First-principles data

1. Cs<sub>2</sub>Ge<sub>2</sub>Se<sub>5</sub>(110) surface (space group No. 15), Cs termination above Se and 2 Se, from the bulk band edges: r²SCAN+rVV10 electron affinity 2.31 eV
2. LiEu4(CN2)3I3 (10-10) (space group P63/mmc, No. 194), top layer Eu, then EuN4, from the bulk band edges: r2SCAN electron affinity 1.55 eV
3. CuYCaTe<sub>3</sub>(100) surface (space group No. 11), CuTe termination above Ca, from the bulk band edges: HSE06 electron affinity 5.18 eV
4. Al<sub>4</sub>BaSb<sub>2</sub>O<sub>12</sub>(100) surface (space group No. 87), a half layer of Ba termination above 2 O, from the bulk band edges: HSE06 electron affinity 1.87 eV
5. Ba3YRu2O9 (space group P63/mmc), (10-10) surface, ending in half a plane of Ba2Y2 over O, from the bulk band edges: HSE06 electron affinity 1.15 eV
6. AlLaBa<sub>2</sub>Se<sub>5</sub>(100) surface (space group No. 36), AlLaBa2Se5 termination above AlLaBa2Se5, from the bulk band edges: HSE06 electron affinity 2.80 eV
7. ordered Mg<sub>0.25</sub>Cd<sub>0.5</sub>Zn<sub>0.25</sub>Se(102) surface (space group No. 82), Se termination above MgCd<sub>2</sub>ZnSe<sub>3</sub>, from the bulk band edges: r²SCAN+rVV10 electron affinity 4.43 eV
8. SrZrB<sub>2</sub>O<sub>6</sub>(0001) surface (space group No. 148), a half layer of Sr termination above BO<sub>3</sub>, from the bulk band edges: HSE06 electron affinity -0.64 eV